Simulation summary

[HSE06] 4H-SiC, P replacing Si adjacent to a Si vacancy, lowest-energy configuration for each charge state (remark: not checked against measurements): lowest principal elastic dipole moment at charge -2 and E_F = E_v (positive sign: defect expands the lattice) = -2.9 eV, intermediate principal value of the force dipole tensor (elastic dipole, positive for dilation of the crystal) in the -2 charge state, E_F at the valence band top = 0.9 eV, highest elastic dipole principal value for the defect with charge -2, Fermi level at the top of the valence band (expansion positive) = 8.8 eV
[r2SCAN] beta-Ga2O3 (#12), Be replacing Ga adjacent to Ti replacing Ga, lowest-energy configuration for each charge state (remark: the supercell may bias an open shell's anisotropy; not checked against measurements): lowest principal elastic dipole moment at charge +1 and E_F = E_v (positive sign: defect expands the lattice) = -7.5 eV, intermediate principal value of the force dipole tensor (elastic dipole, positive for dilation of the crystal) in the +1 charge state, E_F at the valence band top = -6.9 eV, highest elastic dipole principal value for the defect with charge +1, Fermi level at the top of the valence band (expansion positive) = -5.3 eV
[r2SCAN] monoclinic HfO2 (P21/c), La on Hf's site next to interstitial H, in its lowest form at each charge (remark: the supercell may bias an open shell's anisotropy; not checked against measurements): lowest principal elastic dipole moment at charge +1 and E_F = E_v (positive sign: defect expands the lattice) = 10.9 eV, intermediate principal value of the force dipole tensor (elastic dipole, positive for dilation of the crystal) in the +1 charge state, E_F at the valence band top = 19.3 eV, highest elastic dipole principal value for the defect with charge +1, Fermi level at the top of the valence band (expansion positive) = 29.2 eV
[r2SCAN] theta-Al2O3 (C2/m), interstitial Cr, in the lowest form on its migration path (remark: a rival form or path lies close; the supercell may bias an open shell's anisotropy; not checked against measurements): algebraically smallest eigenvalue of P_ij, the elastic dipole tensor, in the 0 charge state (positive if the crystal expands) = 9.6 eV, middle principal value of the elastic dipole tensor P_ij at q = 0 (positive = expands the crystal) = 24.8 eV, maximum eigenvalue of the elastic dipole tensor P_ij for q = 0 (positive = expansive) = 28.9 eV